DFT results

With HSE06, we obtain for Zn replacing Ag (ZnAg) in intermetallic Mg4RhAg (P4/mmm, no. 123) (sublattice concentration 1/4) (remark: doubtful) a density of states within about 0.4 eV of the Fermi level of 0.235 states/eV per atom.
Calculations on Al replacing Ga (AlGa) in intermetallic Sc4RhPd2Ga (R-3m, no. 166) (sublattice concentration 1/4) with r²SCAN+SOC yield a density of states within about 0.4 eV of the Fermi level of 0.561 states/eV per atom.
With HSE06, we obtain for Hf substituting for Zr (3-fold site) in Zr3GeN2 (P63/mmc) (1 in 18) a density of states within about 0.4 eV of the Fermi level of 0.280 states/eV per atom.
With r2SCAN, we obtain for the niobium selenide Nb3Se4 (P63/m, no. 176) a density of states within about 0.4 eV of the Fermi level of 0.377 states/eV per atom.
Calculations on a neutral Yb interstitial in YbPtSb (F-43m) (24-atom cell) with PBEsol yield a density of states within about 0.4 eV of the Fermi level of 5.609 states/eV per atom.
With r²SCAN+SOC, we obtain for Ge substituting for Sn in Ag7Sn (Fm-3m) (1 in 4) (remark: doubtful) a density of states within about 0.4 eV of the Fermi level of 0.282 states/eV per atom.
With r2SCAN, we obtain for Cu substituting for Mg in antiperovskite MgCo3C (Pm-3m) (7.14% Cu) (remark: doubtful: the cells may be in different spin or electronic states, so their differences needn't come from the stated change) a density of states within about 0.4 eV of the Fermi level of 0.755 states/eV per atom, a spin polarisation near the Fermi level of -27.29 %, a net spin moment of the cell of 45.32 μB and a largest spin moment on one atom of 1.396 μB.
With PBEsol, we obtain for Y6AsBi4Sb (C2, no. 5) a density of states within about 0.4 eV of the Fermi level of 0.182 states/eV per atom and an energy of mixing from Y6AsSb5 and Y6AsBi5 in the C2/m structure of 1.701 meV/atom.
With v2-sregTM, we obtain for Cu substituting for Hf in AlB2-type HfB2 (P6/mmm) (1 in 8) a density of states within about 0.4 eV of the Fermi level of 0.150 states/eV per atom.
Calculations on intermetallic Mg2Pt4AlGa3 (Fmm2, no. 42) with BEEF-vdW yield a density of states within about 0.4 eV of the Fermi level of 0.357 states/eV per atom.
Calculations on the strontium gold aluminum germanide Sr2Au4Al3Ge (P-4m2, no. 115) with AM05 yield a density of states within about 0.4 eV of the Fermi level of 0.418 states/eV per atom.
With r²SCAN+D3(BJ)+SOC, we obtain for Se replacing Nb (SeNb) in 2H-NbS2 (sublattice concentration 1/8) (remark: doubtful: the cells may differ in a second way, such as a distortion that only some of them made, so their differences needn't come from the stated change) a density of states within about 0.4 eV of the Fermi level of 0.508 states/eV per atom.